DFT results

When the reaction O-H* + WF6 → O-WF5* + HF on SiOCH, modeled as methylated amorphous SiO₂ with 2.8 Si-CH₃ and 1.4 OH per nm² (surface cell area 1.45 nm², p = 10 Pa) is calculated with transition-state theory on rev-vdW-DF2//r²SCAN+rVV10 (remark: this method missed its lab check on sticking probabilities; one patch of a glass that a learned potential made; the slab may have a lower form), the Arrhenius Ea of the reaction from the adsorbed state at 250 °C is 0.83 eV, the log10 of the rate constant from the adsorbed state in s⁻¹ at 250 °C is 3.2, the log10 of the reverse rate constant in s⁻¹ at 250 °C is 3.9 and the log10 of the reaction probability per surface collision at 250 °C is -9.8.

We ran transition-state theory on r²SCAN+rVV10 on the reaction N-H* + MoO2Cl2 → N-MoO2Cl* + HCl at a full inhibitor layer of dichlorodimethylsilane (bound by SiMe2Cl2 + H* → SiC2H6Cl* + HCl; 2.6 per nm²) on amorphous Si₃N₄ with 4.3×10¹⁴ cm⁻² NH₂ and 4.3×10¹⁴ cm⁻² NH (surface cell area 1.16 nm², p = 10 Pa) (remark: not checked against measurements; its edge-sharing tetrahedra may be unusually reactive; one patch of a glass that a learned potential made; the slab has a lower form; with estimated vibrations) and found that its Arrhenius Ea of the reaction from the adsorbed state at 400 °C is 1.27 eV, its lg(A/s⁻¹) for the forward reaction of the adsorbed reactant, T = 400 °C is 13.2, its log10 of the rate constant from the adsorbed state in s⁻¹ at 400 °C is 3.7, its log10 of the reverse rate constant in s⁻¹ at 400 °C is 10.1 and its log10 of the reaction probability per surface collision at 400 °C is -9.1.